Computed values

Si(110) slab with one H adsorbed on each Si atom of the top layer, reaction Mo(CO)6 → Mo(CO)5* + CO, 1.25 nm² cell by optB88-vdW//r2SCAN+rVV10 (remark: r2SCAN+rVV10 missed its lab check on barriers) -> activation barrier from the adsorbed state 1.44 eV, saddle-point energy relative to the isolated reactants 0.99 eV
TiN(100) (clean surface), reaction Ru(acac)2(CO)2 → Ru(acac)(CO)2* + acac* (Ru(acac)2(CO)2 = bis(acetylacetonato)dicarbonylruthenium), 1.78 nm² cell by RPBE//r2SCAN+rVV10 (remark: r2SCAN+rVV10 missed its lab check on barriers; from a constrained structure, not a true saddle; the adsorbed molecule has a nearly broken bond) -> activation barrier from the adsorbed state 1.03 eV